{"compound": "WFePt2", "space_group": "P4/mmm", "system": "hafnium-on-tungsten substitution (Hf(W)), 1 in 8", "method": "r²SCAN", "remark": "doubtful: it includes the strain energy of another functional's geometry", "substitution energy [eV]": -1.73}
{"compound": "TiCoNi2Al2", "space_group": "Cmmm", "system": "(010) surface, 18.6 Å film", "method": "HISS", "work function [eV]": 5.06}
{"compound": "Sc6PtSe2", "space_group": "P-62m", "method": "r²SCAN", "energy of formation [eV per atom]": -1.09}
{"compound": "Fr3Cu3As2", "space_group": "R-3m", "system": "neutral hydrogen interstitial (H(i)), 32-atom cell, from the pure elements", "method": "r2SCAN+rVV10", "remark": "doubtful: it includes the strain energy of another functional's geometry", "defect formation energy [eV]": 1.20}
{"compound": "ScAuAg", "space_group": "I4mm", "system": "(110) surface plane, 12.4 Å film", "method": "r²SCAN", "work function [eV]": 4.16}
{"compound": "La2PbI2", "space_group": "P-3m1", "system": "neutral vacant lead site (Va(Pb)), 35-atom cell, from the pure elements", "method": "r2SCAN+rVV10", "remark": "doubtful: it includes the strain energy of another functional's geometry", "defect formation energy [eV]": 3.05}
{"compound": "La4GeSb", "space_group": "P21/m", "system": "(100) surface plane, 12.2 Å film", "method": "LDA", "density of states within about 0.2 eV of the Fermi level [states/eV per atom]": 0.978}
{"compound": "MoMn2Al", "space_group": "Fm-3m", "method": "LDA", "remark": "doubtful", "density of states within about 0.2 eV of the Fermi level [states/eV per atom]": 0.851, "mean Fermi velocity [10⁵ m/s]": 2.296, "spin polarisation near the Fermi level [%]": 10.06, "largest spin moment on one atom [μB]": 3.044}
{"compound": "Mg2Zn6S2Te5I", "space_group": "P1", "system": "close pair", "method": "GGA-PBEsol", "remark": "doubtful", "calculated widest gap near the Fermi level [eV]": 0.972}
{"compound": "Ga3Al3N5P", "space_group": "Cm", "system": "neutral antisite aluminum on the gallium sublattice (Al(Ga)) (site 1 of 3), 36-atom cell", "method": "r²SCAN", "calculated widest gap near the Fermi level [eV]": 0.338, "calculated gap between filled and empty levels [eV]": 0.338}
{"compound": "Hf2TaS5Te", "space_group": "P3m1", "system": "selenium-on-sulfur substitution (Se(S)) (site 4 of 5), 1 in 20", "method": "r2SCAN+D3(BJ)", "lattice constant a [Å]": 3.584, "lattice constant c [Å]": 18.28, "mean distance from the doped site to its 3 nearest neighbours [Å]": 2.651, "change in volume per atom [%]": 0.608}
{"compound": "Y3PBi2", "space_group": "P-3m1", "system": "(10-10) surface plane, 3.6 Å film", "method": "GGA-PBEsol", "density of states within about 0.2 eV of the Fermi level [states/eV per atom]": 0.218}
{"compound": "Ru2CoAl3", "space_group": "P4/nmm", "system": "neutral Al-on-Ru antisite (site 2 of 2), 24-atom cell", "method": "r²SCAN", "density of states within about 0.4 eV of the Fermi level [states/eV per atom]": 0.305}
{"compound": "ordered In0.4Al0.6Sb", "space_group": "Cm", "system": "mercury-on-indium substitution (Hg(In)), 1 in 6", "method": "HSE", "remark": "doubtful: it includes the strain energy of another functional's geometry", "substitution energy [eV]": 1.10}
{"compound": "AuAg4Al", "space_group": "Cmmm", "method": "EAM (force field)", "remark": "doubtful: it relaxed to a cell whose proportions differ from the given one's by over 8%", "lowest optical phonon at the zone centre (negative if imaginary) [cm⁻¹]": 83.21}
{"compound": "Co2Ga2Sn", "space_group": "P-3m1", "system": "neutral vacant cobalt site (Va(Co)), 30-atom cell, from the pure elements", "method": "HSE", "remark": "doubtful: it includes the strain energy of another functional's geometry", "defect formation energy [eV]": -0.55}